{"formula": "In-Ga-Zn oxide (amorphous, 1:2:1 metal atomic ratio)", "case": "18 Zn atoms, defect-free quenched configuration #6", "xc": "r2SCAN meta-GGA", "remark": "such values missed their lab check; a learned potential made the glass", "mean size of the quadrupole coupling C_Q of ⁶⁷Zn (over all) [MHz]": 21.7, "mean size of the quadrupole coupling C_Q of ⁶⁷Zn (over the 13 bonded to 4 O) [MHz]": 24.1, "mean size of the quadrupole coupling C_Q of ⁶⁷Zn (over the 5 bonded to 5 O) [MHz]": 15.7}